First-principles data

According to PBE0-D3(BJ), the gas-phase reaction Zr(allyl)Cl3 → ZrCl3 + allyl has a closest Zr···C distance to the leaving ligand in the undissociated reactant of 2.389 Å, a longest Zr-C bond length to the leaving ligand in the reactant of 2.470 Å, a total WMBO to the leaving ligand of 1.13, a sum of Bader atomic charges over the leaving ligand in the reactant of -0.40 e and an electronic dissociation energy to unrelaxed fragments of 324 kJ/mol. At the PBE0-D3(BJ) level, the gas-phase reaction Zr(NMe2)4(C2H4) → Zr(NMe2)4 + C2H4 (remark: a ligand is only loosely held) shows a closest Zr···C distance to the leaving ligand in the undissociated reactant of 4.253 Å, a longest Zr-C bond length to the leaving ligand in the reactant of 4.417 Å, a total WMBO to the leaving ligand of 0.00, a sum of Bader atomic charges over the leaving ligand in the reactant of 0.00 e and an electronic dissociation energy to unrelaxed fragments of 20 kJ/mol.